Calculated properties

| compound | space group | functional | average distance from Ti to its 6 nearest neighbors [Å] |
|---|---|---|---|
| KTiO3 | C2/m | HSE06 | 1.992 |